Computed values

Ca2 Cd1 P2 (Cmc21, #36) by r2SCAN, for one domain at 0 K → unsigned longitudinal piezoelectric modulus d in the c direction 15.8 pC/N